Computed values

| crystal | system | theory | remark | effective coordination number of Si | mean bond length of Si [Å] | effective coordination number of Hf | mean bond length of Hf [Å] | effective coordination number of Zr | mean bond length of Zr [Å] |
|---|---|---|---|---|---|---|---|---|---|
| (Si, Ce) co-doped monoclinic Hf₀.₅Zr₀.₅O₂ (P21/c) with 6.25% Si and 6.25% Ce on the cation sites | zero stress, one Hf₁₄Zr₁₄Si₂Ce₂O₆₄ special quasirandom structure (SQS) | r²SCAN+rVV10 | the monoclinic phase is strongly distorted | 4.4 | 1.715 | 6.4 | 2.120 | 6.4 | 2.126 |